formula; space group; case; method; remark; workfunction [eV]
Ca₄AuZn(110) surface; P4/mmm; 10.3 Å thick film; r2SCAN; -; 2.92
Ta₆Nb₅(001) surface; C2/m; 18.5 Å thick film; PBEsol; -; 3.95
NbAu; P4/mmm; (110) surface, 12.0 Å film; HSE06; -; 4.26
Pd13Sn2; P-1; (100) surface, 9.0 Å film; HSE06; -; 4.80
Fe₃CoPt₄(110) surface; P4/mmm; 3.8 Å thick film; r2SCAN; -; 4.96
Sc3RhCu2; -; (10-10) film, about 8 Å thick ({211} on the underlying cubic axes), with Ag for the outermost Cu; PBEsol; -; 3.53
La₄SbSe₂S(110) surface; Imma; 6.1 Å thick film; PBEsol; -; 3.02
La₂IrPd(110) surface; Fm3̄m; 10.1 Å thick film; LDA; -; 2.93
Zr₃O(101̄0) surface; R3̄c; 8.1 Å thick film; r2SCAN+rVV10; -; 3.19
Ir5RhAl6; Cmmm; (010) surface, 19.0 Å film; HISS; -; 5.27
Ni₅AlSe₂; I4/mmm; atomically thin sheet, 3-layer; HISS; -; 5.25
scandium monosulfide(112̄0) surface; P6₃/mmc; 5.4 Å thick film; LDA; -; 3.23
ScAsTe(010) surface; Pnma; 3.9 Å thick film; WC; -; 4.76
MgPd₅Al₄(110) surface; P4/mmm; 8.6 Å thick film; rev-vdW-DF2; -; 4.61
TaW₂MoP₄(112̄0) surface; P6̄m2; 8.1 Å thick film; SOGGA; -; 4.51
IrNiCuAl; -; thin (110)-oriented layer, thickness of about 8 Å, with substitution of the outermost Al by Pt; PBEsol; -; 5.32
Cs₂TcBr₆(110) surface; Fm3̄m; 14.8 Å thick film; r2SCAN; -; 5.54
Co2Pt; Pnma; (100) surface, 5.1 Å film; r2SCAN; -; 4.68
LiH₂N; -; neutral Va_Li in a sheet, supercell size: 48 atoms; HSEsol; doubtful; 5.36
UAsS; P4/nmm; (100) surface, 9.5 Å film; LDA; -; 3.94
Sn3Se4; R-3m; sheet, 2 layers; HSE12s; doubtful; 5.24
Mn2GeI6; -; neutral Mn vacancy in a sheet, 36-atom cell; PBEsol; not the ground state; 5.52
TiPd₄(110) surface; I4/m; 4.4 Å thick film; vdW-DF-cx; -; 4.68
Co₃Pt₃Ni₂(100) surface; Immm; 9.1 Å thick film; LDA; -; 5.00